compound; space group; system; theory; maximum host-atom displacement [Å]
Co3AuSb12; R-3; neutral antisite Co on the Sb sublattice (next to 2 Co), 32 atoms per supercell; r²SCAN; 0.358
Sc8C2O; C2/m; neutral C interstitial, 33-atom cell; r²SCAN; 0.109
CaLa6Te8; I4/mmm; neutral Ca interstitial, 30-atom cell; r²SCAN; 0.051
CdHgS2; I-42d; neutral Cu interstitial, 32-atom cell; r²SCAN; 1.128
SrPtSb; P-6m2; neutral H interstitial, 24-atom cell; r²SCAN; 0.432
MgCo; Fd-3m; neutral interstitial N, 24 atoms per supercell; r²SCAN; 0.103
Hf3N; P6322; neutral Ne interstitial, 24-atom cell; r²SCAN; 0.132
ordered Ba0.5Ca0.5HfO3; Imm2; neutral missing O atom (site 3 of 3), 30 atoms per supercell; HSE; 0.235
Pb4Se3Te; I4/mmm; neutral H interstitial, 40-atom cell; r²SCAN; 0.402
Fe6Al2B; P-62m; neutral Fe vacancy (14-fold site), 27-atom cell; r²SCAN; 0.147
Zr3GeO8; I-42m; neutral interstitial O, 24 atoms per supercell; r²SCAN; 0.998
MgSc2VO6; P1; neutral interstitial Ar, 30 atoms per supercell; HSE; 1.163